First-principles data

Within r²SCAN+SOC, the (100) surface of YTaAl (space group P4/nmm) (10.1 Å film) is found to have a DOS near E_F (about ±0.2 eV) of 0.980 states/eV per atom. the (10-10) AgGeSc surface (space group P-62m, No. 189) (19.7 Å slab) was studied in PBEsol, where its DOS near E_F (about ±0.2 eV) equals 0.336 states/eV per atom. Within r²SCAN+rVV10, CoIr2 (space group C2/m, No. 12) is found to have a DOS near E_F (about ±0.2 eV) of 0.960 states/eV per atom, a spin polarisation near the Fermi level of -1.51 % and a maximum local spin moment of 2.048 μ_B. the (10-10) Fe2NiPt surface (space group R-3m, No. 166) (4.5 Å slab) was studied in HSE06, where its DOS near E_F (about ±0.2 eV) equals 0.303 states/eV per atom, its spin polarisation near the Fermi level equals -4.97 % and its maximum local spin moment equals 3.494 μ_B. Cu3Ni2Pt (space group P3m1, No. 156) was studied in HSE06, where its DOS near E_F (about ±0.2 eV) equals 0.298 states/eV per atom, its spin polarisation near the Fermi level equals -18.71 % and its maximum local spin moment equals 1.163 μ_B. The (100) surface of TaMo (space group C2/m) (15.9 Å film) was studied in LDA (remark: doubtful), where its DOS near E_F (about ±0.2 eV) equals 0.715 states/eV per atom. Al2As2GaP (space group Immm, No. 71) was studied in LDA, where its DOS near E_F (about ±0.2 eV) equals 0.431 states/eV per atom. Within PBEsol, HfTaCN (space group R-3m) is found to have a DOS near E_F (about ±0.2 eV) of 0.283 states/eV per atom.